{"compound": "WC", "space_group": "P-6m2", "system": "randomly placed Ru atoms on W sites, 11.8 per 100 lattice sites, or 24% of the W sites, atoms at rest, averaged over directions", "method": "r2SCAN + Kubo-Greenwood on PBEsol geometries", "residual electrical resistivity [uOhm cm]": 177, "residual electrical resistivity normalized by defect concentration [μΩ cm per % of sites]": 15}
{"compound": "amorphous solid LaSi2", "system": "liquid-quenched, without atomic vibrations", "method": "r2SCAN + Kubo-Greenwood on PBEsol geometries", "remark": "this method missed its lab check on glasses; such Si-rich glasses come out far too low; a learned potential made the glass", "residual electrical resistivity [uOhm cm]": 264}